compound	space group	case	functional	remark	result
Al4 Co1 Ni2 Pt1	P4mm	-	LDA	-	DOS near E<sub>F</sub> (about ±0.2 eV) 0.455 states/eV per atom; spin polarisation near the Fermi level 6.79 %; largest on-site spin moment 0.318 μ_B
HfTaVSi6	P2	Sc substituting for Ta, 1 in 4	r2SCAN	-	unit cell dimension a 4.741 angstrom; lattice parameter b 6.586 angstrom; c lattice constant 4.788 angstrom; average distance from the dopant site to its 10 nearest neighbors 2.729 angstrom; relative change in volume per atom 0.978 %
Cr2 Mo3 N5	P-6m2	neutral C interstitial, 40-atom cell, μ<sub>i</sub> = μ<sub>i</sub>(pure element)	LDA	doubtful: it includes the strain energy of another functional's geometry	ΔE<sub>f</sub> 3.7 eV
Sb2Se3	P21/m	(010) surface, 4.0 Å film	HSE06	-	surface energy γ 0.1 J/m^2
Ni1 Se1	P-3m1	freestanding sheet, 2 monolayers	LDA	-	cleavage energy E<sub>cl</sub> 0.3 J/m^2
Co1 Cu6 Ni1	R3m	-	EAM (force field)	-	C44 46.75 GPa; VRH Poisson's ratio 0.323; longitudinal wave velocity of the polycrystalline aggregate 4.898 km/s; polycrystalline transverse sound velocity 2.505 km/s; Debye temperature (elastic) 368.8 K
Co3 Si1	Fm-3m	neutral Si-on-Co antisite defect (next to 4 Co and 4 Si), calculated in a cell of 32 atoms	PBEsol	-	DOS near E<sub>F</sub> (about ±0.4 eV) 1.157 states/eV per atom; spin polarisation near the Fermi level -56.23 %; net μ<sub>spin</sub> per cell 24.27 μ_B; largest on-site spin moment 1.494 μ_B
Fe6 Ga1 Ge1	P4/mmm	Pb at the Ge position, on 1 of 4 sublattice sites	optB88-vdW	doubtful: it includes the strain energy of another functional's geometry	substitutional energy 2.2 eV
Al2 Ga1 P1 Sb2	P1	Se at the Sb position (site 2 of 4), on 1 of 8 sublattice sites	LDA	doubtful: it includes the strain energy of another functional's geometry	substitutional energy -0.6 eV
Hf1 N5 V2 Zr2	R-3m	neutral Hf vacancy, 40-atom cell, μ<sub>i</sub> = μ<sub>i</sub>(pure element)	PET-OMat-S (machine-learned potential)	-	ΔE<sub>f</sub> 3.2 eV
SrMg2Pt	R3m	(11-20) surface, 6.9 Å film	r2SCAN+SOC	-	computed VBM–CBM gap 0.0 eV
Cu1 Ga5 Ti4(110) surface	P4/m	8.8 Å thick	PBEsol	-	WF 3.7 eV
Zr6InC	R-3	-	PET-OMAD-S (machine-learned potential)	-	formation energy -0.3 eV per atom
Nb2 Si6 W1	C222	neutral Nb-on-W antisite defect, calculated in a cell of 36 atoms	rev-vdW-DF2	-	DOS near E<sub>F</sub> (about ±0.4 eV) 0.306 states/eV per atom
Cd5 S5 Te1 Zn1	P3m1	Ag at the Cd position (site 3 of 5), on 1 of 20 sublattice sites	r2SCAN	-	unit cell dimension a 4.150 angstrom; c lattice constant 20.73 angstrom; average distance from the dopant site to its 4 nearest neighbors 2.529 angstrom; relative change in volume per atom -0.417 %
Sr2CuP2O8	C2/m	neutral O interstitial, 26-atom cell, from the pure elements	PBEsol	not the ground state	ΔE<sub>f</sub> 1.6 eV